First-principles data

| Crystal | Symmetry | Case | Method | Remark | Result |
|---|---|---|---|---|---|
| CuGaSeS | P-4 | 2/2 superlattice | DFT (PBE) | - | density 4.866 g/cm³; mean distance to the nearest neighbour 2.356 Å; lattice constant a 5.516 Å; lattice constant c 10.96 Å; mean distance from Se to its 4 nearest neighbours 2.438 Å; mean distance from S to its 4 nearest neighbours 2.333 Å |
| AgYTe2 | I-42d | - | DFT (PBE) | - | formation energy -0.74 eV per atom |
| TaNbW4 | Cmmm | 1/1 superlattice | MACE-MPA-0 (machine-learned potential) | - | volume 16.7 Å³ per atom |
| bismuth trisulfide (Bi2S3) | - | nanosheet, 2L, parallel, top-layer S over bottom-layer Bi | HSE06@PBE | - | calculated smallest direct gap 1.475 eV |
| YScO3 | P63/mmc | - | DFT (PBE) | - | formation energy -3.55 eV per atom |
| In2Ga2SSe3 | P3m1 | - | rVV10 | - | hole mass (harmonic mean over directions) 0.123 m_e |
| InGaSe2 | - | sheet, two layers, parallel, Se over Se | HSEsol | - | calculated smallest direct gap 2.037 eV |
| germanium monoselenide (GeSe) | - | nanosheet, bilayer, 180° twist, Ge on top of Ge | PBE+SOC | doubtful | ionization potential 5.37 eV |
| Mo2TeSSe2 | R3m | 1/1 superlattice | PET-MAD-S 1.6+D3(BJ) (machine-learned potential) | - | bulk modulus 41 GPa |
| vanadium disulfide (VS2) | - | nanosheet, bilayer, 180° twist, S on top of S | DFT (PBEsol) | - | work function 6.09 eV |
| CsRbBr2 | P4/mmm | 1/1 superlattice | DFT (PBE) | - | mean electron effective mass 0.33 electron masses |
| MoSeTe | - | nanosheet, 2L, parallel, top-layer Te over bottom-layer Se | vdW-DF | doubtful | electron affinity 5.39 eV |